LuAu$_2$ (112) [I4/mmm, tetragonal] by r²SCAN -> vacuum work function 3.40 eV
ZrAsSe [Immm, orthorhombic] by r²SCAN -> cell volume per atom 20.7 Å³/atom
ZnSiO3 [Ibam], interstitial N by r²SCAN, against HSE06's band edges (remark: relaxed again into space group Pbca, with a volume 21% smaller than its try's) -> E$_C$ − E$_D$ 3.60 eV, acceptor level position above E$_v$ 3.75 eV, distance of the deepest charge transition level from the closer band edge 1.94 eV
AgCuHgSnTe$_4$ (001) [I$\bar{4}$, tetragonal] by the study of adsorption in HSE06+D4 (starting from r²SCAN+rVV10's structures) (remark: on one of two sides that nearly tie) -> ΔE$_{ads}$ of O (HSE06-D4) 1.71 eV, HSE06+D4 adsorption energy difference (O minus S) 1.349 eV